compound	symmetry	case	method	electronic density of states near the Fermi level (within about 0.2 eV) [states/eV per atom]
Ti2ZnN	Cmcm, No. 63	(001) surface plane, 8.3 Å thick film	DFT-r2SCAN	0.645